Q: What does HSE06 give for Mo on Si's site in diamond cubic Si (Fd-3m) (charge -1, spin 1/2, about D2d symmetry, nucleus: Si with 4 Si at 2.35 to 2.36 Å, 3.87 Å from the atom with the most spin, mean of 4 alike)?
A: The atomic spin population (Voronoi partitioning) is 0.014 electrons, the s-orbital spin population in the atom's PAW sphere is 0.004 electrons and the site-projected net spin of p character (PAW sphere) is 0.006 electrons.